Simulation summary

L12 Co3Pd, (1 1 1) surface, d_slab = 8.3 Å by r²SCAN → magnetic moment 1.5 μB per atom
Ni6AgCu in P-1 by r2SCAN+rVV10 → magnetic moment 0.5 μB per atom
Zn2Cr3O8 in C2/m by r²SCAN → magnetic moment 0.5 μB per atom
Fe2CoPtB2 in Fmm2, (110) surface, 3.7 Å film by HISS (remark: doubtful: the run may have ended in a false, metastable or unconverged electronic or spin state) → magnetic moment 1.2 μB per atom
trigonal CoS2O6F2 in P-3, two-dimensional crystal, thickness of 2 layers by r2SCAN+rVV10 → magnetic moment 0.3 μB per atom
monoclinic Rb4IrO4 in C2/m, (0 1 0) surface, d_slab = 6.5 Å by HSE06 (remark: doubtful: two programs disagree under PBEsol) → magnetic moment 0.3 μB per atom
monoclinic MnCo4Pd in P2/m, (1 1 0) surface, d_slab = 6.6 Å by r²SCAN → magnetic moment 2.0 μB per atom
cubic Mn2IrAl in F-43m, (1 1 0) surface, d_slab = 8.3 Å by r²SCAN → magnetic moment 2.0 μB per atom
orthorhombic TiNbMoCo in Imm2, (1 0 0) surface, d_slab = 6.4 Å by PBEsol → magnetic moment 0.2 μB per atom
tetragonal MnAu4Ag in P4/mmm by PBEsol (remark: not the ground state) → magnetic moment 0.7 μB per atom
trigonal Fe5Sn in P-3m1, (10-10) surface, d_slab = 14.2 Å by HSE06 → magnetic moment 2.4 μB per atom
orthorhombic MnCo2Ga8 in Cmmm by PBEsol → magnetic moment 0.1 μB per atom
TiFe2Rh in F-43m, (110) surface, 8.3 Å film by SCAN+rVV10 (remark: doubtful) → magnetic moment 1.2 μB per atom
tetragonal Fe2PtPdNi2 in P4/mmm, (1 1 0) surface, d_slab = 3.7 Å by PBEsol → magnetic moment 1.4 μB per atom
orthorhombic Ti6Nb3FeCo2 in Cmmm by AM05 → magnetic moment 0.1 μB per atom
tetragonal FeRhPd in P4/nmm, (1 1 0) surface, d_slab = 3.8 Å by HSE12 (remark: doubtful) → magnetic moment 1.7 μB per atom
MgMnTe2 in P-4m2 by LDA (remark: not the ground state) → magnetic moment 1.2 μB per atom
orthorhombic FeCoNi3 in Cmcm, (0 0 1) surface, d_slab = 3.5 Å by HSE06 (remark: doubtful: the cells may be in different spin or electronic states, so their differences needn't come from the stated change) → magnetic moment 1.6 μB per atom
rhombohedral Ru2CoNi2Al3 in R3m by PBEsol → magnetic moment 0.3 μB per atom
monoclinic LiFeAl2O6 in C2/m, (0 1 0) surface, d_slab = 4.2 Å by r²SCAN (remark: not the ground state) → magnetic moment 0.3 μB per atom
rhombohedral Ni3Cu in R-3m by WC → magnetic moment 0.4 μB per atom
trigonal CoAuAgSn2 in P3m1, (11-20) surface, d_slab = 6.5 Å by HSE06 → magnetic moment 0.4 μB per atom
Pt3Ni in R-3m, (11-20) surface, 5.4 Å film by r²SCAN → magnetic moment 0.6 μB per atom
IrCoAl2 in P4/mmm, (110) surface, 10.3 Å film by PBEsol → magnetic moment 0.0 μB per atom